DFT results

Within PET-OMat-S (machine-learned potential), InGa$_2$As$_3$ (space group Cmc2$_1$) is found to have an atomic volume of 25.7 Å^3/atom.

Within rVV10, ordered Sn$_{0.5}$Ge$_{0.5}$Sb$_2$Se$_4$ (space group C2/m) is found to have an atomic volume of 27.6 Å^3/atom.

Within PET-MAD-S 1.6 (machine-learned potential), Cr2MoO9 (space group Cmmm) is found to have an atomic volume of 13.4 Å^3/atom.

Fe2Ni (space group P-3m1) was studied in EAM (force field), where its atomic volume equals 11.0 Å^3/atom.